| formula | space group | system | functional | remark | effective mass of electrons [mₑ] |
|---|---|---|---|---|---|
| SnSiN₂O | Cc | - | r2SCAN | - | 0.40 |
| scandium tantalate | I4̄m2 | - | PBEsol | - | 0.47 |
| ordered Hg₀.₅Zn₀.₅S | P2 | - | PBEsol | - | 0.13 |
| barium lead zirconium oxide (BaPbZr₂O₆) | Pmm2 | [100] axis strained uniaxially by -1.2% | PBE | - | 0.70 |
| HfZrGe₂O₈ | P2 | applied [010]–[001] shear of +3.38% | mBJ | doubtful | 1.42 |
| thallium copper tantalum sulfide (TlCu₂TaS₄) | Ama2 | (001) in-plane biaxial strain of -2.4% | PBEsol | - | 1.30 |
| W₂Mo₂SSe₇ | P3m1 | (0001) in-plane biaxial strain of -2.4% | r2SCAN | - | 0.52 |
| ZnSnO2 | P4mm | at 2 GPa | PBE+D3(BJ) | - | 0.46 |
| BST50 | I4mm | - | GLLB-SC | - | 0.79 |
| Bi4NO4Cl | C2/m | - | LDA | - | 0.28 |
| Ba-Sn compound Ba₃Sn₂ | P4₃2₁2 | [001] axis strained uniaxially by -1.5% | LDA | doubtful: the k-points may have missed a band edge, or a crossing of bands | 1.00 |
| In2MnF4 | I4/mmm | - | r2SCAN | - | 0.42 |